Calculated properties

r2SCAN run on tetragonal CaZrNb2O8 (space group I-4m2, tetragonal) finished: formation energy = -3.17 eV/atom
GAM run on monoclinic MoReS4 (space group C2/m, monoclinic), isolated sheet, 1 layer (remark: doubtful: it includes the strain energy of another functional's geometry) finished: formation energy = -0.26 eV/atom
r2SCAN run on orthorhombic Ba4FeCuO4F4 (space group Cmmm, orthorhombic) finished: formation energy = -2.96 eV/atom
rev-vdW-DF2 run on rhombohedral Ba2SrCa (space group R3m, rhombohedral) (remark: doubtful: it includes the strain energy of another functional's geometry) finished: formation energy = 0.02 eV/atom
SevenNet-l3i5 (machine-learned potential) run on orthorhombic Sc4ZrTi6Mn5P8 (space group Cmm2, orthorhombic) finished: formation energy = -1.00 eV/atom
TM run on orthorhombic CrCoP (space group Pnma, orthorhombic) (remark: doubtful: it includes the strain energy of another functional's geometry) finished: formation energy = -0.63 eV/atom
LDA run on Sr2LaTaO6 (space group C2/m) (remark: doubtful: it includes the strain energy of another functional's geometry) finished: formation energy = -3.42 eV/atom
rev-vdW-DF2 run on Sn2ZrF8 (space group C2/m) finished: formation energy = -3.01 eV/atom
WC run on cubic Mg2SiSe4 (space group Fd-3m, cubic) (remark: doubtful: it includes the strain energy of another functional's geometry) finished: formation energy = -0.79 eV/atom
HSE06 run on ScCo4Sb2 (space group P42/mnm) (remark: doubtful: it includes the strain energy of another functional's geometry) finished: formation energy = -0.31 eV/atom
r2SCAN run on tetragonal InGaBi2 (space group I-42d, tetragonal) finished: formation energy = -0.05 eV/atom
PBEsol run on monoclinic Ti3Nb2C4 (space group C2/m, monoclinic) finished: formation energy = -0.83 eV/atom
HSE06 run on CrAlSe3 (space group Cmc21) (remark: doubtful: it includes the strain energy of another functional's geometry) finished: formation energy = -0.94 eV/atom
PET-OMAD-S (machine-learned potential) run on tetragonal KAg2SbSe4 (space group I-42m, tetragonal) finished: formation energy = -0.31 eV/atom
PET-MAD-S 1.6+D3(BJ) (machine-learned potential) run on monoclinic CuAg3Cd2Ge2Te8 (space group C2, monoclinic) finished: formation energy = -0.19 eV/atom
rVV10 run on monoclinic YInI6 (space group C2, monoclinic) finished: formation energy = -1.31 eV/atom
HSE06 run on hexagonal Sr3PdAl3Ge2 (space group P-62m, hexagonal) finished: formation energy = -0.56 eV/atom
rev-vdW-DF2 run on orthorhombic Mg3PtPd (space group Cmcm, orthorhombic) (remark: doubtful: it includes the strain energy of another functional's geometry) finished: formation energy = -0.55 eV/atom
AM05 run on hexagonal molybdenum digermanide (space group P6222, hexagonal) (remark: doubtful: it includes the strain energy of another functional's geometry) finished: formation energy = -0.17 eV/atom
PET-OMat-S (machine-learned potential) run on orthorhombic YNiGa2 (space group Cmcm, orthorhombic) finished: formation energy = -0.65 eV/atom
SevenNet-0 (machine-learned potential) run on monoclinic La3Al4Sn2 (space group C2/m, monoclinic) finished: formation energy = -0.60 eV/atom
HSE06 run on rhombohedral BeCd2ZnS4 (space group R3m, rhombohedral) finished: formation energy = -0.79 eV/atom
HSE06 run on monoclinic Ag3AuSb4Te4 (space group Cm, monoclinic) (remark: doubtful: it relaxed to a cell whose proportions differ from the given one's by over 8%) finished: formation energy = -0.06 eV/atom
LDA run on rhombohedral SnHgSe2 (space group R3m, rhombohedral), isolated sheet, 1 layer (remark: doubtful: it includes the strain energy of another functional's geometry) finished: formation energy = -0.10 eV/atom
LDA run on hexagonal Mg4IrPdGe2 (space group P-6m2, hexagonal) (remark: doubtful: it includes the strain energy of another functional's geometry) finished: formation energy = -0.48 eV/atom
r2SCAN run on cubic Ca6SnSiNF (space group F-43m, cubic) finished: formation energy = -1.34 eV/atom
rVV10 run on In2Te5 (space group C2/m) finished: formation energy = -0.19 eV/atom [lab value: In2Te5 (phase not stated): formation enthalpy = -175.3 kJ/mol, or -0.2596 eV/atom (298.15 K)]
PBEsol run on trigonal Zr3Re8Al (space group P3m1, trigonal) finished: formation energy = -0.26 eV/atom
TM run on tetragonal HfZrBi (space group I4mm, tetragonal) (remark: doubtful: it includes the strain energy of another functional's geometry) finished: formation energy = -0.31 eV/atom
PBEsol run on triclinic Ni8PdAuSn2 (space group P-1, triclinic) finished: formation energy = -0.11 eV/atom
MACE-MPA-0 (machine-learned potential) run on TaMo4CN4 (space group P3m1) finished: formation energy = -0.42 eV/atom
r2SCAN run on InAl3GaP3As2 (space group Cm) finished: formation energy = -0.58 eV/atom